Computed values

According to PET-OMat-S (machine-learned potential), trigonal MoHfPtS6 in P3m1 (remark: doubtful: it includes the strain energy of another functional's geometry) has a formation enthalpy of -0.79 eV per atom.
At the SevenNet-l3i5 (machine-learned potential) level, tetragonal PtRuCaSi2 in I-4m2 shows a polycrystalline shear modulus in the Voigt-Reuss-Hill approximation of 45.52 GPa, a Hill-averaged Young's modulus of 121.8 GPa, an elastic stiffness c11 of 193.1 GPa, an elastic stiffness c12 of 91.21 GPa, an elastic stiffness c13 of 94.48 GPa and an elastic stiffness c33 of 180.9 GPa.
According to r²SCAN, rhombohedral ZnPbS2 in R-3m (at p = 1.5 GPa) has a lattice parameter a of 3.833 Å, a c-axis length of 19.43 Å, a mass density of 6.786 g/cc and an average nearest-neighbour interatomic distance of 2.666 Å.
According to HSE, hexagonal AgCuAl2O4 in P-6m2 has a computed bandgap of 2.45 eV.